Computed values

revPBE run on Pb2SSe (space group C2/m) (remark: doubtful) finished: hole eff. mass (directional harmonic avg.) = 0.164 m_e
PBE run on RbCa4AsO3 (space group P-6m2) finished: hole eff. mass (directional harmonic avg.) = 2.092 m_e